Simulation summary

formula, symmetry, functional, remark, formation energy per atom [eV per atom]
monoclinic Ag2B2TeS2Se, "C2, No. 5", DFT-PBEsol, -, -0.11
CrWPt8Pd2, Fmmm, BLYP, doubtful: it includes the strain energy of another functional's geometry, -0.11
hexagonal RbBeAs, "P-6m2, No. 187", DFT-r2SCAN, -, -0.49
tetragonal SrHfAu2, "P4/mmm, No. 123", OFR2, -, -0.54